DFT results

Crystal, System, Theory, Remark, Molecular adsorption energy (negative if bound) [eV]
"methylated a-SiO2 representing SiOCH, with surface densities of 2.8 nm⁻² for Si-CH3 and 1.4 nm⁻² for OH", "pyrrole adsorbed, 1.45 nm² supercell", ωB97M-V//r²SCAN+rVV10, not checked against measurements; one patch of a glass that a learned potential made; the slab may have a lower form, -0.71
bare W(110), "bis(ethylbenzene)molybdenum adsorbed on a full inhibitor layer of butylphosphonic acid (bound by BuPO3H2 → PC4H10O3* + ½ H2; 5.4 per nm²), less one molecule per cell,, 1.48 nm² cell", r²SCAN+rVV10, not checked against measurements; the reference layer relaxed to a lower form, -0.62
bare Ru(0001) slab, "tricarbonyl(trimethylenemethane)ruthenium adsorbed on a full inhibitor layer of isopropanol (bound by iPrOH → C3H7O* + ½ H2; 3.8 per nm²), less one molecule per cell,, 1.57 nm² supercell", rev-vdW-DF2//r²SCAN+rVV10, "not checked against measurements; the inhibitors move aside, over an unknown barrier", -2.53
bare Cu(111) slab, "MoCl5 adsorbed on a full inhibitor layer of pyridine (bound by pyridine → C5H4N* + ½ H2; 4.7 per nm²), 1.48 nm² supercell", optB88-vdW//r²SCAN+rVV10, "not checked against measurements; the adsorbed precursor is ionized, so this holds only at about one per cell", -2.28
clean TiN(100), "tricarbonyl(1,3-cyclohexadiene)ruthenium adsorbed on a full inhibitor layer of acetic acid (bound by AcOH → C2H3O2* + ½ H2; 5.6 per nm²), 1.78 nm² supercell", optB88-vdW//r²SCAN+rVV10, not checked against measurements; its electronic state is in doubt, -0.54
non-crystalline Si3N4 with 4.3 surface NH2 and 4.3 surface NH per square nanometer, "Hf(NO3)4 adsorbed, 1.16 nm² supercell", ωB97M-V//r²SCAN+rVV10, not checked against measurements; one patch of a glass that a learned potential made; the slab has a lower form, -1.97
bare Mo(110), "MoCl5 adsorbed on a full inhibitor layer of butylphosphonic acid (bound by BuPO3H2 → PC4H10O3* + ½ H2; 5.9 per nm²), 1.54 nm² cell", r²SCAN+rVV10, "not checked against measurements; the adsorbed precursor is ionized, so this holds only at about one per cell", -1.65
amorphous Al2O3 with 7.2 OH/nm², "tetrakis(dimethylamido)hafnium adsorbed on a full inhibitor layer of bis(dimethylamino)dimethylsilane (bound by SiMe2(NMe2)2 + H* → SiC4H12N* + C2H7N; 1.8 per nm²), 1.11 nm² supercell", r²SCAN+rVV10, not checked against measurements; one patch of a glass that a learned potential made; the slab has a lower form, -0.64
amorphous HfO2 with 6.7 OH/nm², "(cyclopentadienyl)tris(dimethylamido)hafnium adsorbed on a full inhibitor layer of pivalic acid (bound by tBuCOOH + OH* → C5H9O2* + H2O; 3.3 per nm²), 1.19 nm² supercell", HSE06-D3(BJ)//r²SCAN+rVV10, not checked against measurements; one patch of a glass that a learned potential made, -0.69